Simulation summary

According to rSCAN, YGaAl₂N₄ in P3m1, #156 has a volume per atom of 12.4 Å³ per atom.